{"compound": "LiF(211) surface", "space_group": "Fm-3m", "system": "15.5 Å slab, relaxed in the 1×1 cell, cut between atomic planes 0.81 Å apart, with Li and F outermost on both sides, for the F atom 0.22 Å below the outermost atom", "method": "r²SCAN", "remark": "the clean faces are a reconstruction, which may need heat to form", "atomic displacement along the outward surface normal from the bulk-truncated position [angstrom]": 0.20, "in-plane shift Δr∥ from the bulk lattice site [angstrom]": 0.16, "Bader effective charge Q [e]": -0.91, "nearest F–Li separation [angstrom]": 1.785}
{"compound": "wurtzite GaN", "space_group": "P6_3mc", "system": "Mn–vacancy defect pair (MnGa–VGa), charge -3, spin 2, about Cs symmetry, nucleus: Ga with 4 N at 1.93 to 1.96 Å, 3.27 Å from the atom with the most spin, mean of 2 alike", "method": "DD-PBE0 on HSE06 geometries", "remark": "may be spin-contaminated; the isotropic part lacks core polarization", "gallium-69 contact hyperfine constant [MHz]": 10.4, "⁶⁹Ga anisotropic hyperfine parameter b (A∥ = a + 2b) [MHz]": 0.69}
{"compound": "amorphous In2O3", "system": "In atom (with a share of the trapped electrons; neighbours O at 2.15, 2.15, 2.18, 2.21 and 2.45 Å; nearest metal In at 2.86 Å; 2.67 Å from the defect) at interstitial H (charge -1; as a hydroxyl; nearest metals In at 2.4 Å, In at 2.5 Å, In at 2.7 Å, In at 2.9 Å and In at 2.9 Å)", "method": "r²SCAN", "remark": "not checked against measurements; a learned potential made the glass; it may ionize in a larger cell; metals trap two of the electrons, and in HSE06 such forms are almost never as stable as charge +1; includes a lasting rearrangement of the glass; without the cell's charged background, about 0.2 eV higher per unit of positive charge; with the core hole its sign may differ", "In 1s binding energy shift in the initial-state approximation, relative to the In mean in the pristine film [eV]": -0.02, "In 1s BE shift (initial state only, same atom, defective minus pristine) [eV]": 0.18}
{"compound": "OH-covered amorphous SiO2 (4.1 nm⁻²)", "system": "etch step (*O)3SiF + HF(g) + NH3(g) → (*O)2SiF2 + *OH + NH3(g) (HF breaking the Si-O back bond, with NH3 as the proton's relay), at a site where one Si atom starts bonded to F at 1.59, O at 1.60, O at 1.63, O at 1.63 Å, 1.45 nm² cell", "method": "transition-state theory on ωB97M-V//r²SCAN+rVV10", "remark": "r2SCAN+rVV10 missed its lab check on barriers; one patch of a glass that a learned potential made; one site of one small amorphous model; the reference surface relaxed to a lower form; the surface is metastable, as it has a lower form", "log10(k/s⁻¹) from the adsorbed state at 25 °C": 5.6, "log10(k/s⁻¹) from the adsorbed state at 250 °C": 8.9, "log10(k/s⁻¹) from the adsorbed state at 600 °C": 10.7}
{"compound": "polar orthorhombic (Pca21) HfO2 with La on 6.25% of the cation sites and compensating vacancies on 1.56% of the O sites", "system": "(001) film at 0% biaxial strain, one quasi-random Hf30La2O63 cell, uniform polarization reversal through the tetragonal structure", "method": "PBEsol", "remark": "not checked against measurements; the tetragonal structure is distorted", "polarization switching barrier [meV per formula unit]": 64.0, "energy of the polarization-reversed state with respect to the starting state, for a fixed dopant arrangement [meV per formula unit]": 40.5, "half of the polarisation reversal 2P_s along the c-axis [μC/cm²]": 47.8}
{"compound": "wurtzite AlN", "space_group": "P63mc", "system": "Be on Al's site next to C on N's site, in its lowest form at each charge", "method": "HSE06", "remark": "a doubtful electronic state; not checked against measurements", "change in defect formation energy at -1.5% volumetric strain under hydrostatic deformation, charge state 0 [meV]": 17, "change in defect formation energy at +1.5% volumetric strain under hydrostatic deformation, charge state 0 [meV]": -23, "E_form(ε_biax = -2%) − E_form(ε_biax = 0), (001) plane, q = 0 [meV]": 61, "E_form(ε_biax = +2%) − E_form(ε_biax = 0), (001) plane, q = 0 [meV]": -80, "formation enthalpy change of the defect in charge state 0 with uniaxial loading along [100] to -1% strain, preferred orientation [meV]": 2, "formation enthalpy change of the defect in charge state 0 with uniaxial loading along [100] to +1% strain, preferred orientation [meV]": -22}
{"compound": "Al(N(CH3)2)F2* on D0₂₃-ZrAl3(110) (Al-terminated)", "method": "optB88-vdW//rev-vdW-DF2", "remark": "the same calculation in rev-vdW-DF2 missed its lab check on binding energies", "Gibbs adsorption energy within the harmonic approximation at 200 °C and 10 Pa [eV]": -1.27, "Gibbs adsorption energy within the harmonic approximation at 300 °C and 10 Pa [eV]": -0.98, "Gibbs adsorption energy within the harmonic approximation at 400 °C and 10 Pa [eV]": -0.70}
{"compound": "amorphous gallium zinc oxide with an atomic Ga:Zn ratio of 1:1", "system": "O atom (bonded to 2 Ga and 1 Zn at 1.84 to 1.91 Å), defect-free, quenched sample 5", "method": "HSE06 on r²SCAN geometries", "remark": "such values missed their lab check; a learned potential made the glass", "¹⁷O NMR quadrupolar coupling parameter C_Q [MHz]": 6.12}
{"compound": "fluorinated monoclinic HfO2(-111) with a surface F density of 18.3 × 10¹⁴ cm⁻²", "system": "surface F atom (bonded to Hf, and to Mo of the adsorbate; level with the adsorbate-free surface's top heavy atom) beside intact adsorbed MoOCl4, coverage 0.76 per nm²", "method": "HSE06 ΔSCF on r²SCAN+rVV10 geometries", "remark": "its lab check passed, but had no case like this; the surface is metastable, as it has a lower form", "F 1s core-level binding energy (CLBE, from the surface's pre-adsorption vacuum level, aligned to one measured peak) [eV]": 691.33}
{"compound": "4H-SiC", "system": "Sc–Si defect pair (ScSi–SiC), 4H polytype, charge 0, spin 1/2, on the quasi-cubic site of C and the quasi-cubic site of Si, about C3v symmetry, nucleus: C with 4 Si at 1.96 to 1.99 Å and 1 Sc at 2.28 Å, 4.81 Å from the atom with the most spin", "method": "r²SCAN on HSE06 geometries", "remark": "in a test radical the isotropic part was over 25% off the all-electron value", "¹³C isotropic hyperfine parameter a_iso [MHz]": 1.12, "b(¹³C) (where A∥ = a + 2b) [MHz]": 1.60}
{"compound": "Pt(111), with a quarter layer of O in fcc hollows (2×2)", "system": "C atom (in C3H9Si; bonded to 3 H and Si; one of 3 alike) of reacted SiMe3Cl (split into C3H9Si (on O) and Cl (on Pt)), coverage 0.94 per nm²", "method": "r²SCAN ΔSCF on r²SCAN+rVV10 geometries", "remark": "its lab check passed, but had no case like this; other products may be lower", "C 1s binding energy (referenced to the Fermi level, calibrated to one measured line) [eV]": 283.17}
{"compound": "HBr adsorbed on the bare a-Al2O3 surface (a = amorphous)", "system": "coverage 0.90 per nm², intact", "method": "RPBE-D3//r²SCAN+rVV10", "remark": "not checked against measurements; one small patch, and a learned potential made the glass; at best metastable, as a reacted form is lower in r2SCAN+rVV10", "electronic adsorption energy ΔE_ads, exothermic negative [eV]": -0.52}
{"compound": "gas-phase reaction Pt(CO)3(NMe3) → Pt(CO)2(NMe3) + CO", "method": "a collision-limit estimate on ωB97M-V//PBE0-D3(BJ)", "remark": "not checked against measurements", "log10 k∞ (s⁻¹), upper bound, 300 °C": 12.8}
{"compound": "gas-phase dissociative electron attachment e⁻ + Mg(EtCp)(NH2) → Mg(NH2)⁻ + EtCp", "method": "ωB97M-V//ωB97X-D3(BJ)", "remark": "not checked against measurements", "thermochemical reaction threshold ΔE(0 K) [eV]": 2.47}
{"compound": "TiN(111) with Ti termination, clean", "system": "etch step CCl4(g) → CCl (on 3 Ti) + 3 Cl (each on 3 Ti) (CCl4 breaking its C-Cl bond), 0.93 nm² cell", "method": "rev-vdW-DF2//r²SCAN+rVV10", "remark": "not checked against measurements; its electronic state is in doubt; r2SCAN+rVV10's magnetism here may be an artefact", "reaction energy ΔEr from the isolated reactants to the product [eV]": -11.72}
{"compound": "1T-TiS2 monolayer, free-standing, with adjacent upper-face and lower-face S vacancies at minimum separation and one Sc atom", "method": "rev-vdW-DF2 on r²SCAN+rVV10 geometries", "remark": "not checked against measurements; the empty opening is metastable; assumes that the spin changes freely", "ΔE‡ for passage through the sheet, relative to the landing site [eV]": 0.91}
{"compound": "t-Hf0.5Zr0.5O2 (P42/nmc) co-doped on the anion sublattice with 3.12% N and 3.12% F", "system": "stress-free, one quasi-random Hf16Zr16O60N2F2 cell", "method": "HSE06", "remark": "not checked against measurements; the tetragonal cell is distorted, and is tetragonal only on average", "ε∞ (mean)": 4.57}
{"compound": "wurtzite GaN with 33.3% Lu on the cation sublattice", "system": "(0001) film at +2% biaxial strain, one quasi-random Ga32Lu16N48 cell, single domain", "method": "r²SCAN", "remark": "not checked against measurements", "e33 piezoelectric coefficient [C/m²]": 2.23, "e31 piezoelectric coefficient [C/m²]": -0.48, "e15 piezoelectric coefficient [C/m²]": -0.15, "clamped-film piezoelectric coefficient e31,f [C/m²]": -1.73}
{"compound": "the gas-phase protolysis HfF4 + PH3 → Hf(PH2)F3 + HF", "method": "transition-state theory with Eckart tunneling on PW6B95-D3(BJ)//ωB97X-D3(BJ)", "remark": "the same calculation in ωB97M-V missed its lab check on rates", "log10(k∞/cm³ molecule⁻¹ s⁻¹) at 100 °C": -32.7, "log10(k∞/cm³ molecule⁻¹ s⁻¹) at 200 °C": -28.5, "log10(k∞/cm³ molecule⁻¹ s⁻¹) at 300 °C": -25.7, "log10(k∞/cm³ molecule⁻¹ s⁻¹) at 400 °C": -23.7}
{"compound": "reaction Cu(CH3)* + H* → Cu* + CH4* on Al/Cu-terminated η2-CuAl(001) (axes b < c < a)", "method": "harmonic transition-state theory on optB88-vdW//rev-vdW-DF2", "remark": "the same calculation in rev-vdW-DF2 missed its lab check on barriers; a lower minimum lies just before the saddle", "log10 of the forward rate constant in site⁻¹ s⁻¹ at 200 °C and unit coverages": 0.7, "log10 of the forward rate constant in site⁻¹ s⁻¹ at 300 °C and unit coverages": 3.0, "log10 of the forward rate constant in site⁻¹ s⁻¹ at 400 °C and unit coverages": 4.6}
{"compound": "cyclo[CH2CH2CH2CHCHCH] on the Si/Ti-terminated C54 TiSi2(131) surface (a < b < c setting)", "method": "rev-vdW-DF2", "net QTAIM charge on the adsorbate [e]": -0.69, "adsorption-induced work function shift Δφ for a surface area of 1.11 nm² per adsorbate [eV]": -0.60, "wavenumber of the stiffest harmonic adsorbate mode [cm^-1]": 3036}
{"compound": "pristine Ir(111)", "system": "ordered monolayer of the carboxylic acid C7H5F9O2 (R-COOH → RCOO* + ½ H2, R = 1H,1H,2H,2H-perfluorohexyl), 2.62 molecules per nm², 1 per cell", "method": "BEEF-vdW on rev-vdW-DF2 geometries", "remark": "not checked against measurements", "work function Φ of the uncoated substrate [eV]": 5.72}
{"compound": "amorphous gallium zinc oxide with an atomic Ga:Zn ratio of 1:2", "system": "Zn atom (bonded to 4 O; 3.68 Å from the defect) at an O vacancy holding one H (charge -1; as H on metal; the missing O was bonded to 3 Ga; nearest metals Ga at 1.5 Å, Ga at 1.9 Å, Ga at 2.0 Å, Zn at 2.5 Å and Zn at 3.4 Å)", "method": "LAK on r²SCAN geometries", "remark": "such values missed their lab check; a learned potential made the glass; it may ionize in a larger cell; metals trap two of the electrons, and in HSE06 such forms are almost never as stable as charge +1", "⁶⁷Zn quadrupolar coupling constant C_Q [MHz]": -30.0}
{"compound": "zinc-blende InP", "space_group": "F-43m", "system": "N interstitial defect (N_i)", "method": "HSE06", "remark": "a lower state may be missing; a charge may not be stable; this method missed its lab check", "(2+/+) charge transition level above the VBM [eV]": 0.15, "(2+/+) charge transition level below the CBM [eV]": 1.26}